Calculated properties

SnBiSbS4, neutral Sn vacancy in a sheet, 28-atom cell; LDA (remark: doubtful); E_vac − EF 5.9 eV
GaAl2As3 (P3m1), neutral As vacancy (next to 4 Al), 24-atom cell; HSEsol; theoretical highest occupied to lowest unoccupied eigenvalue gap 0.000 eV